DFT results

Compound, Case, Theory, Remark, Result
a-HfO2 (6.7 OH/nm²), "reaction O-H* + Hf(MeCp)2Me(OMe) → O-Hf(MeCp)2Me* + MeOH (Hf(MeCp)2Me(OMe) = methoxo(methyl)bis(methylcyclopentadienyl)hafnium) at a full inhibitor layer of butanethiol (bound by BuSH + OH* → C4H9S* + H2O; 3.3 per nm²), less one molecule per cell,, 1.19 nm² supercell", HSE06-D3(BJ)//r2SCAN+rVV10, not checked against measurements; one patch of a glass that a learned potential made, "apparent barrier (transition state vs. separated reactants) -0.54 eV; E_a from the adsorbed state 0.47 eV; inhibitor-induced shift in transition-state energy (inhibited minus uninhibited surface, each at its best site) 0.31 eV; reaction energy before product desorption, relative to the separated reactants -0.69 eV; overall reaction energy, separated reactants to separated products -0.10 eV"
a-Al2O3 (7.2 OH/nm²), "reaction [C4H9O3P]H* + Mo(NtBu)2(NMe2)2 → [C4H9O3P]Mo(NtBu)2(NMe2)* + HNMe2 (Mo(NtBu)2(NMe2)2 = bis(tert-butylimido)bis(dimethylamido)molybdenum) at a full inhibitor layer of butylphosphonic acid (bound by BuPO3H2 + OH* → PC4H10O3* + H2O; 5.4 per nm²), 1.11 nm² supercell", optB88-vdW//r2SCAN+rVV10, not checked against measurements; one patch of a glass that a learned potential made; the reference layer relaxed to a lower form; the slab has a lower form, apparent barrier (transition state vs. separated reactants) 0.00 eV
"OH/NH-covered β-Si3N4(0001), with 6.0 OH nm⁻² and 6.0 NH nm⁻²", "reaction N-H* + Hf(NMe2)4 → N-Hf(NMe2)3* + HNMe2 (Hf(NMe2)4 = tetrakis(dimethylamido)hafnium) at a full inhibitor layer of bis(dimethylamino)dimethylsilane (bound by SiMe2(NMe2)2 + H* → SiC4H12N* + C2H7N; 2.0 per nm²), less one molecule per cell,, 1.50 nm² supercell", rev-vdW-DF2//r2SCAN+rVV10, not checked against measurements; an unconfirmed saddle; other bonds change too; the slab has a lower form, "apparent barrier (transition state vs. separated reactants) 0.95 eV; E_a from the adsorbed state 1.96 eV; inhibitor-induced shift in transition-state energy (inhibited minus uninhibited surface, each at its best site) 1.10 eV"
bare Cu(111), "reaction Zr(NMe2)4 → C8H23N4Zr* + H* (by C-H scission; Zr(NMe2)4 = tetrakis(dimethylamido)zirconium) at a full inhibitor layer of butanethiol (bound by BuSH → C4H9S* + ½ H2; 6.1 per nm²), less one molecule per cell,, 1.48 nm² cell", r2SCAN+rVV10, not checked against measurements, "apparent barrier (transition state vs. separated reactants) 2.21 eV; E_a from the adsorbed state 2.90 eV; inhibitor-induced shift in transition-state energy (inhibited minus uninhibited surface, each at its best site) 3.42 eV"
bare TiN(100), "reaction [C6H5S]* + Ru(EtCp)2 → EtCp* + [C6H5S]Ru(EtCp) (Ru(EtCp)2 = bis(ethylcyclopentadienyl)ruthenium) at a full inhibitor layer of benzenethiol (bound by PhSH → C6H5S* + ½ H2; 2.8 per nm²), 1.78 nm² cell", r2SCAN+rVV10, "not checked against measurements; from a constrained structure, not a true saddle; the constraint may raise the top; the products lie above the transition state", apparent barrier (transition state vs. separated reactants) 1.99 eV
a-SiO2 (4.1 OH/nm²), "reaction O-[C3H9Si]* + HfI4 → O-HfI3* + [C3H9Si]I at a full inhibitor layer of (dimethylamino)trimethylsilane (bound by SiMe3(NMe2) + H* → SiC3H9* + C2H7N; 2.8 per nm²), 1.45 nm² supercell", rev-vdW-DF2//r2SCAN+rVV10, not checked against measurements; one patch of a glass that a learned potential made; the slab has a lower form, "apparent barrier (transition state vs. separated reactants) 1.79 eV; E_a from the adsorbed state 2.16 eV; reaction energy before product desorption, relative to the separated reactants 0.17 eV; overall reaction energy, separated reactants to separated products -0.28 eV"
pristine Ru(0001), "reaction [C5H9O2]* + Hf(NMe2)4 → NMe2* + [C5H9O2]Hf(NMe2)3* (Hf(NMe2)4 = tetrakis(dimethylamido)hafnium) at a full inhibitor layer of pivalic acid (bound by tBuCOOH → C5H9O2* + ½ H2; 3.8 per nm²), less one molecule per cell,, 1.57 nm² supercell", rev-vdW-DF2//r2SCAN+rVV10, not checked against measurements, apparent barrier (transition state vs. separated reactants) 1.32 eV; E_a from the adsorbed state 2.15 eV
pristine W(110), "reaction Hf(OtBu)4 → Hf(OtBu)3* + OtBu* (Hf(OtBu)4 = tetrakis(tert-butoxo)hafnium) at a full inhibitor layer of butanethiol (bound by BuSH → C4H9* + S* + ½ H2; 2.7 per nm²), less one molecule per cell,, 1.48 nm² supercell", rev-vdW-DF2//r2SCAN+rVV10, "not checked against measurements; from a constrained structure, not a true saddle; the inhibitors move aside, over an unknown barrier", "apparent barrier (transition state vs. separated reactants) 0.37 eV; E_a from the adsorbed state 1.41 eV; inhibitor-induced shift in transition-state energy (inhibited minus uninhibited surface, each at its best site) 2.61 eV"
pristine Mo(110), "reaction Ru(PhEt)(Et-chd) → C16H21Ru* + H* (by C-H scission; Ru(PhEt)(Et-chd) = (1-ethyl-1,4-cyclohexadiene)(ethylbenzene)ruthenium), 1.12 nm² supercell", optB88-vdW//r2SCAN+rVV10, r2SCAN+rVV10 missed its lab check on barriers; crowded by its periodic images, apparent barrier (transition state vs. separated reactants) -3.71 eV